Simulation summary

r2SCAN meta-GGA gives Y₃Ag₅ (P6̄2m) a L* of 79, an a* value of -1, a CIELAB yellow-blue coordinate b* of 1 and a CIELAB chroma C* of 2.
r2SCAN meta-GGA gives Zr2NiAl2 (C2/c) a L* of 73, an a* value of 2, a CIELAB yellow-blue coordinate b* of -1 and a CIELAB chroma C* of 2.
r2SCAN+rVV10 gives AuAsTe₂ (P4/mmm) a L* of 91, an a* value of -2, a CIELAB yellow-blue coordinate b* of 2 and a CIELAB chroma C* of 3.
r2SCAN meta-GGA predicts that SrAg₃Au₈ (R3m) has a L* of 80, an a* value of 7, a CIELAB yellow-blue coordinate b* of 5 and a CIELAB chroma C* of 9.
r2SCAN meta-GGA predicts that Y₂MgS₃ (I4/mmm) has a L* of 71, an a* value of -6, a CIELAB yellow-blue coordinate b* of 16 and a CIELAB chroma C* of 17.
r2SCAN meta-GGA predicts that Nb₄AuB₂S (P6̄m2) has a L* of 72, an a* value of 7, a CIELAB yellow-blue coordinate b* of -5 and a CIELAB chroma C* of 8.
r2SCAN meta-GGA gives Ca₃MgAl (Pm3̄m) a L* of 76, an a* value of 6, a CIELAB yellow-blue coordinate b* of -1 and a CIELAB chroma C* of 6.
r2SCAN+rVV10 gives La3ZnO (Cmcm) a L* of 85, an a* value of 0.00, a CIELAB yellow-blue coordinate b* of 3 and a CIELAB chroma C* of 3.